## ZrO₂(111) [Fm-3m] on a LaOS(110) [Cmce] substrate
r²SCAN+rVV10 results
work of separation W_sep: 0.821 J m-2
closest atomic contact across the interface: 2.62 angstrom
interface dipole potential: 0.996 eV

## interface between FeHf and a-ZrO₂
r2SCAN results
remark: a learned potential made the glass
work function of the separated electrode: 3.64 eV
unrelaxed interfacial separation energy per unit area: 4.02 J m-2